formula  case  theory  remark  reactive adsorption energy relative to the gas-phase molecule (negative = exothermic) [eV]
atomic Cl adsorbed on α-cristobalite SiO2(101) with 4.9 OCH3 per nm²  coverage 0.61 per nm², reacted: CH3Cl (with CH3 from the surface, unbound)  ωB97M-V//r2SCAN+rVV10  not checked against measurements; other products may be lower  -0.68
MgCp2 adsorbed on Ge(100)-(2×1), with one Cl on each dimer atom  coverage 0.78 per nm², reacted: MgC10H10Cl (with Cl from the surface, on Cl and Ge), 4 Mg-C bonds opened  HSE06-D3//r2SCAN+rVV10  not checked against measurements; other products may be lower  -1.13
SiCl4 adsorbed on bare ZrN(100)  coverage 0.73 per nm², reacted: split into SiCl3 (on Zr) and Cl (on Zr), 1 Si-Cl bond opened  rev-vdW-DF2  the same calculation in r2SCAN+rVV10 missed its lab check; other products may be lower  -3.69
ClF3 adsorbed on bare β-Ga2O3(010)  coverage 0.73 per nm², reacted: split into Cl (on O) and 3 × F (on Ga), 3 Cl-F bonds opened  RPBE-D3//r2SCAN+rVV10  not checked against measurements; the surface is metastable, as it has a lower form; other products may be lower  -5.29